{"formula": "Sc4Pd2AgIn", "sg": "R-3m", "xc": "OFR2", "density of electronic states g(E) within roughly 0.4 eV on either side of the Fermi level [states/eV per atom]": 0.742}
{"formula": "MgIr2", "sg": "P63/mmc", "xc": "rev-vdW-DF2", "density of electronic states g(E) within roughly 0.4 eV on either side of the Fermi level [states/eV per atom]": 0.739}
{"formula": "Y2IrPt3Al4", "sg": "P-4m2", "case": "In_Al (site 1 of 3), 1-in-16 replacement", "xc": "r2SCAN", "density of electronic states g(E) within roughly 0.4 eV on either side of the Fermi level [states/eV per atom]": 0.500}
{"formula": "CaRuGa2", "sg": "R-3m", "case": "Ag_Ru, 1-in-8 replacement", "xc": "PBEsol", "density of electronic states g(E) within roughly 0.4 eV on either side of the Fermi level [states/eV per atom]": 0.473}
{"formula": "PtPd3Al3Ge", "sg": "R3", "case": "Cu substituting for Pd, 1 in 12", "xc": "HISS", "density of electronic states g(E) within roughly 0.4 eV on either side of the Fermi level [states/eV per atom]": 0.230}
{"formula": "Sc3Si2", "sg": "P4/mbm", "case": "V_Sc^× (4-fold site), 30-site supercell", "xc": "HSE06", "density of electronic states g(E) within roughly 0.4 eV on either side of the Fermi level [states/eV per atom]": 0.598}
{"formula": "Sc2AuAl3", "sg": "R-3m", "xc": "LDA", "density of electronic states g(E) within roughly 0.4 eV on either side of the Fermi level [states/eV per atom]": 0.735}
{"formula": "Ni2SbTe3", "sg": "P-3m1", "case": "Ga_Ni (next to 6 Te), 1-in-12 replacement", "xc": "HSE06", "density of electronic states g(E) within roughly 0.4 eV on either side of the Fermi level [states/eV per atom]": 0.377}